Calculated properties

* B3 beryllium telluride (100)/cubic aluminum arsenide (100) heterointerface, fit 2: r2SCAN+rVV10 valence band offset of BeTe with respect to AlAs 0.73 eV
* double perovskite tricalcium tungstate (001)/cubic aluminum phosphide (110) heterointerface: r2SCAN+rVV10 with HSE06 band edges valence band offset of Ca3WO6 with respect to AlP -2.16 eV, conduction band offset of Ca3WO6 with respect to AlP 0.20 eV
* rhombohedral RbPrSe2(10-14)/cubic aluminum phosphide (110) heterointerface: r2SCAN+rVV10 with HSE06 band edges (remark: 4f levels left out) valence band offset of RbPrSe2 with respect to AlP 0.21 eV, conduction band offset of RbPrSe2 with respect to AlP 0.45 eV
* P63/mmc InGaO3(0001) on R-3m Th3N4(0001): r2SCAN+rVV10 with HSE06 band edges valence band offset of InGaO3 with respect to Th3N4 -3.30 eV, conduction band offset of InGaO3 with respect to Th3N4 -2.23 eV
* cubic rubidium manganese fluoride (100)/cubic germanium telluride (100) heterointerface: r2SCAN+rVV10 with HSE06 band edges valence band offset of RbMnF3 with respect to GeTe -1.49 eV, conduction band offset of RbMnF3 with respect to GeTe 3.72 eV
* cubic boron phosphide (100)/cubic indium oxide (100) heterointerface: r2SCAN+rVV10 with HSE06 band edges valence band offset of BP with respect to In2O3 2.75 eV, conduction band offset of BP with respect to In2O3 2.10 eV
* R-3m RbTmO2(0001) on P213 ZrOS(100): r2SCAN+rVV10 with HSE06 band edges (remark: 4f levels left out) valence band offset of RbTmO2 with respect to ZrOS 1.61 eV, conduction band offset of RbTmO2 with respect to ZrOS 3.25 eV
* cubic copper(I) bromide (110)/cubic zinc selenide (110) heterointerface: r2SCAN+rVV10 with HSE06 band edges (remark: not checked against measurements) valence band offset of CuBr with respect to ZnSe 0.37 eV, conduction band offset of CuBr with respect to ZnSe 0.21 eV
* R-3m B(01-12) on P-6m2 InSe(0001): r2SCAN+rVV10 with HSE06 band edges valence band offset of B with respect to InSe 0.53 eV, conduction band offset of B with respect to InSe 1.49 eV
* tetragonal AgYTe2(001)/monoclinic scandium tantalate (010) heterointerface: r2SCAN+rVV10 with HSE06 band edges valence band offset of AgYTe2 with respect to ScTaO4 3.65 eV, conduction band offset of AgYTe2 with respect to ScTaO4 -0.71 eV
* trigonal tin diselenide (0001)/hexagonal tungsten disulfide (0001) heterointerface: r2SCAN+rVV10 with HSE06 band edges valence band offset of SnSe2 with respect to WS2 -0.82 eV, conduction band offset of SnSe2 with respect to WS2 -1.06 eV
* cubic indium antimonide (110)/tetragonal InGaSb2(112) [zincblende (110)] heterointerface, fit 2: r2SCAN+rVV10 with HSE06 band edges (remark: not checked against measurements) valence band offset of InSb with respect to InGaSb2 -0.07 eV, conduction band offset of InSb with respect to InGaSb2 -0.10 eV
* cubic aluminum arsenide (110)/cubic cadmium sulfide (110) heterointerface: r2SCAN+rVV10 with dielectric-dependent hybrid r2SCAN band edges valence band offset of AlAs with respect to CdS 1.10 eV
* α-Zn2SiO4(11-20)/rhombohedral magnesium titanate (10-14) heterointerface: r2SCAN+rVV10 with HSE06 band edges valence band offset of Zn2SiO4 with respect to MgTiO3 0.16 eV, conduction band offset of Zn2SiO4 with respect to MgTiO3 -0.26 eV
* yellow thallium iodide (010)/trigonal CaZn2As2(0001) heterointerface: r2SCAN+rVV10 with HSE06 band edges valence band offset of TlI with respect to CaZn2As2 -1.39 eV
* orthorhombic Si2CN4(100)/ferroelectric orthorhombic hafnium oxide (110) heterointerface: r2SCAN+rVV10 with HSE06 band edges valence band offset of Si2CN4 with respect to HfO2 0.94 eV, conduction band offset of Si2CN4 with respect to HfO2 0.67 eV
* F-43m SiC(111)A on F-43m BP(111)B, fit 4: r2SCAN+rVV10 with HSE06 band edges (remark: not checked against measurements) valence band offset of SiC with respect to BP -1.20 eV, conduction band offset of SiC with respect to BP -0.93 eV
* cubic sodium sulfide (110)/monoclinic zirconia(11-1) heterointerface: r2SCAN+rVV10 with HSE06 band edges valence band offset of Na2S with respect to ZrO2 1.38 eV, conduction band offset of Na2S with respect to ZrO2 -0.23 eV
* cubic indium phosphide (110)/B3 beryllium telluride (110) heterointerface: r2SCAN+rVV10 with dielectric-dependent hybrid r2SCAN band edges valence band offset of InP with respect to BeTe -0.04 eV
* chalcopyrite copper indium telluride (110)/cubic copper(I) iodide (110) heterointerface: HSE06 (remark: not checked against measurements) valence band offset of CuInTe2 with respect to CuI 0.45 eV, conduction band offset of CuInTe2 with respect to CuI -1.26 eV
* P-4m2 AlInP2(100) [zincblende (110)] on C2/m As2Te3(201): r2SCAN+rVV10 with HSE06 band edges valence band offset of AlInP2 with respect to As2Te3 -0.42 eV, conduction band offset of AlInP2 with respect to As2Te3 1.10 eV
* cubic calcium oxide (100)/cubic lead titanate (100) heterointerface: r2SCAN+rVV10 with HSE06 band edges valence band offset of CaO with respect to PbTiO3 -1.30 eV, conduction band offset of CaO with respect to PbTiO3 1.31 eV
* orthorhombic chromium sulfide bromide (001)/trigonal tin disulfide (0001) heterointerface: r2SCAN+rVV10 with HSE06 band edges valence band offset of CrSBr with respect to SnS2 0.36 eV, conduction band offset of CrSBr with respect to SnS2 -0.19 eV
* cubic silicon(100)/orthorhombic Sr2In2O5(100) heterointerface: r2SCAN+rVV10 with HSE06 band edges valence band offset of Si with respect to Sr2In2O5 1.35 eV, conduction band offset of Si with respect to Sr2In2O5 0.17 eV